DFT results

dielectric-dependent PBE0 predicts that a film of amorphous AlTaO4 on 4H-SiC (remark: a learned potential made the glass) has a computed insulator gap of 6.36 eV.
dielectric-dependent PBE0 gives amorphous Si0.6Zn0.4O1.6 on 4H-SiC (remark: a learned potential made the glass) a computed insulator gap of 7.02 eV.
dielectric-dependent PBE0 predicts that amorphous Ti0.8Ga0.2O1.9 on GaN (remark: a learned potential made the glass) has a computed insulator gap of 4.83 eV.
dielectric-dependent PBE0 predicts that a film of amorphous Al0.8Mg0.2O0.85N0.37 on 4H-SiC (remark: a learned potential made the glass) has a computed insulator gap of 5.20 eV.
dielectric-dependent PBE0 predicts that a film of amorphous Zn0.8Si0.2O1.2 on GaN (remark: a learned potential made the glass) has a computed insulator gap of 4.40 eV.
dielectric-dependent PBE0 gives a film of amorphous P0.7Hf0.3O2.35 on GaN (remark: a learned potential made the glass) a computed insulator gap of 8.91 eV.
dielectric-dependent PBE0 gives a film of amorphous Zr0.7Al0.3O1.85 on GaN (remark: a learned potential made the glass) a computed insulator gap of 6.03 eV.
dielectric-dependent PBE0 predicts that a film of amorphous Be0.7Si0.3O1.3 on GaN (remark: a learned potential made the glass) has a computed insulator gap of 8.56 eV.
dielectric-dependent PBE0 gives a film of amorphous Nb0.5Zr0.5O1.64N0.41 on 4H-SiC (remark: a learned potential made the glass) a computed insulator gap of 3.75 eV.
dielectric-dependent PBE0 gives a film of amorphous Al2O3 on 4H-SiC (remark: a learned potential made the glass) a computed insulator gap of 7.25 eV.
dielectric-dependent PBE0 predicts that a film of amorphous TaO1.82N0.45 on 4H-SiC (remark: a learned potential made the glass) has a computed insulator gap of 4.17 eV.
dielectric-dependent PBE0 predicts that amorphous B0.9La0.1O1.5 on GaN (remark: a learned potential made the glass) has a computed insulator gap of 8.71 eV.
dielectric-dependent PBE0 gives a film of amorphous Al0.6Nb0.4O1.9 on GaN (remark: a learned potential made the glass) a computed insulator gap of 6.29 eV.
dielectric-dependent PBE0 gives a film of amorphous Tb2O3 on GaN (remark: a learned potential made the glass; 4f levels left out) a computed insulator gap of 5.16 eV.
dielectric-dependent PBE0 gives a film of amorphous Hf0.5Ta0.5O1.93N0.21 on 4H-SiC (remark: a learned potential made the glass) a computed insulator gap of 4.91 eV.
dielectric-dependent PBE0 gives a film of amorphous Ga0.7Al0.3O1.5 on 4H-SiC (remark: a learned potential made the glass) a computed insulator gap of 5.38 eV.